Calculations on an antiparallel bilayer of H-WTe2 on HfS2 in AbC CbC stacking (site letters run upward, cations lowercase and anions uppercase, layers constrained to equal in-plane lattice constants) with rev-vdW-DF2 (remark: not checked against measurements; rough, as the gap is nearly or fully closed; sensitive to the choice of valence shells) yield an energy relative to AbC AcA stacking of 85.13 meV per unit cell and an interlayer spacing between the facing atomic planes of 3.753 Å.